Crystal & System & Theory & Enthalpy of mixing from the two-dimensional end members Bi$_3$SbTe$_6$ and Bi$_3$SbSe$_6$ of the same structure type [meV atom⁻¹] \\
\hline
Bi$_3$SbTeSe$_5$ & two-dimensional crystal & DFT-PBEsol & 19.38 \\